Computed values

Ag₂GeAsSe₄ in P1, triclinic by r2SCAN => volume 22.6 Å³ per atom
Sc₄Cu₂Ga₅ in P2/m, monoclinic by r2SCAN => states at the Fermi level 0.64 per eV per atom
ScMgZn₃ in Cmcm, orthorhombic by r2SCAN => field gradient Vzz (Sc) -2.24 ×10²¹ V/m², field gradient's asymmetry (Sc) 0.28, quadrupole coupling size (Sc) 11.9 MHz, highest NQR line (Sc) 2.54 MHz, field gradient Vzz (Mg) -0.47 ×10²¹ V/m², field gradient's asymmetry (Mg) 0.14
C₉H₆FeO₈ in P-1, triclinic by r2SCAN+rVV10 => shear modulus 6.0 GPa, Young's modulus 15.5 GPa, Poisson ratio 0.29, density 1.83 g/cm³, hydrostatic bulk modulus 11.8 GPa, universal anisotropy index 2.0
LaTiAlGe₂ in I-4m2, tetragonal by r2SCAN => nearest neighbours (Al–Ge) 2.62 Å, nearest neighbours (Ti–Ge) 2.62 Å, nearest neighbours (La–Ge) 3.22 Å
K₂TlRhCl₆ in R-3, rhombohedral by r2SCAN+rVV10 => electron mass (in the ab plane) 0.64 m_e, electron mass (along c) 1.2 m_e
La4Zn3In in R-3m by r2SCAN => formation energy -0.40 eV per atom
Y₂NiRhO₆ in C2/m, monoclinic by r2SCAN+U => energy above hull 89 meV/atom, density 6.32 g/cm³
Fr₂TlScCl₆ in Fm-3m, cubic by r2SCAN+rVV10 shifted to the HSE06 gap => refractive index at long wavelengths 1.79, electronic permittivity 3.21, refractive index at 589 nm 1.83, Abbe number 29, onset of direct absorption at 1 per μm 4.76 eV, calculated onset above band gap 0.20 eV
Ca₆VN₅ in P6₃/mcm, hexagonal by r2SCAN with spin–orbit coupling => valence spin splitting 0.00 meV, valence spin splitting coefficient α 0.00 eV Å, conduction spin splitting 0.00 meV, conduction spin splitting coefficient α 0.00 eV Å
CsLa₂CuS₄ in Cmcm, orthorhombic by HSE06 => calculated least direct gap 2.00 eV, calculated band gap with spin-orbit coupling 1.95 eV
PF₅ in P6₃/mmc, hexagonal by r2SCAN+rVV10 => mean Bader charge (P) 4.01 e, mean Bader charge (F) -0.80 e
C₇H₈ClN₃O₄ in Cc, monoclinic by r2SCAN+rVV10 => calculated band gap 2.35 eV
RaSeF in C2/m by r2SCAN+rVV10 => distance to the next valence band 0.26 eV
C₁₆H₁₃Cl₂P in P-1, triclinic by r2SCAN+rVV10 => nearest neighbours (C–H) 1.08 Å, nearest neighbours (C–C) 1.21 Å, nearest neighbours (C–P) 1.82 Å, nearest neighbours (P–Cl) 2.09 Å
NiZn₂Si₂ in C2/m, monoclinic by r2SCAN => permittivity at 633 nm (ε1) 11, permittivity at 633 nm (ε2) 31